Calculated properties

According to DFT (r2SCAN), the (10-10) surface of Sc2Fe3Cu [P63/mmc] (4.2 Å film) has an E_vac − E_F of 3.2 eV.

According to HSE12s, a slab model of the (11-20) surface of TiAgIn (with a thickness of about 9 Å) has an E_vac − E_F of 4.5 eV.

At the DFT (PBEsol) level, a (010) slab of Ba2Pt2In [C2/c] (film 12.4 angstroms in thickness) shows an E_vac − E_F of 2.8 eV.

At the hybrid DFT (HSE06) level, a (110) slab of Ti3RuPd4 [P4/mmm] (film 4.5 angstroms in thickness) shows an E_vac − E_F of 4.3 eV.

According to MVS, a (010) slab of Au3Sb2 [Pbam] (film 16.8 angstroms in thickness) has an E_vac − E_F of 4.7 eV.

At the r2SCAN+SOC level, the (0001) surface of PdAu12In6 [R-3] (8.0 Å film) shows an E_vac − E_F of 4.6 eV.

At the TM level, a (110) slab of ordered In0.5Ga0.5As0.5Sb0.5 [P4mm] (film 13.4 angstroms in thickness) shows an E_vac − E_F of 4.3 eV.

According to DFT (r2SCAN), the (001) surface of IrPt2B2 [C2/m] (10.8 Å film) has an E_vac − E_F of 5.0 eV.

According to HSE06+D3(BJ), a two-dimensional (2D) nanosheet of HfTaSSe3 [Pm] (1 layer thick) has an E_vac − E_F of 5.0 eV.

At the r2SCAN+D3(BJ) level, a two-dimensional (2D) nanosheet of Mo2ReSSe5 [Cm] (1 layer thick) (remark: doubtful) shows an E_vac − E_F of 4.2 eV.

According to mBEEF, a (110) slab of MgZr2Pt [P4mm] (film 11.7 angstroms in thickness) has an E_vac − E_F of 3.9 eV.

At the hybrid DFT (HSE06) level, a (110) slab of Ta2Mo [I4/mmm] (film 6.8 angstroms in thickness) shows an E_vac − E_F of 4.8 eV.